{"formula": "ZrFeS2", "sg": "Pmma, #51", "xc": "DFT-HSE06", "remark": "not the ground state", "theoretical band gap [eV]": 0.00}
{"formula": "Be2NiPdO6", "sg": "R3, #146", "xc": "PET-OMat-S (machine-learned potential)", "remark": "without LO-TO splitting", "top optical phonon [cm-1]": 795}
{"formula": "ordered SrMn2Si1.5Ge0.5", "sg": "Amm2, #38", "xc": "DFT-r2SCAN", "remark": "doubtful: the cells may be in different spin or electronic states, so their differences needn't come from the stated change", "density of states within about 0.2 eV of the Fermi level [states/eV per atom]": 0.353, "spin polarisation near the Fermi level [%]": 13.41, "largest spin moment on one atom [μB]": 3.944}
{"formula": "Nb4VC3", "sg": "P63/mmc, #194", "case": "in the Nb4AlC3 lattice", "xc": "DFT-r2SCAN", "mean distance to the nearest neighbour [Å]": 2.286, "mean distance from the V site to its 12 nearest neighbours [Å]": 3.010}
{"formula": "La2NiZn3", "sg": "Pmm2, #25", "xc": "MACE-MPA-0 (machine-learned potential)", "bulk modulus [GPa]": 49}
{"formula": "Pt4CuAl5", "sg": "P4/mmm", "xc": "rSCAN", "theoretical band gap [eV]": 0.00}
{"formula": "perovskite KZnF3", "sg": "Pm-3m", "case": "+1.2% biaxial strain in the (110) plane", "xc": "HSE06@PBE", "theoretical smallest direct gap [eV]": 7.674}
{"formula": "CaSe2", "sg": "C2/c", "xc": "DFT-PBEsol", "shear modulus (Hill average) [GPa]": 21.20, "Young's modulus (Hill average) [GPa]": 55.18, "Poisson's ratio (Hill average)": 0.302, "longitudinal speed of sound in a polycrystal [km/s]": 4.117, "transverse speed of sound in a polycrystal [km/s]": 2.195}